DFT results

compound; space group; system; theory; surface energy [J m-2]
TiVGe2Si2; F222, No. 22; (110) surface plane, 4.2 Å slab; MACE-MPA-0 (machine-learned potential); 1.30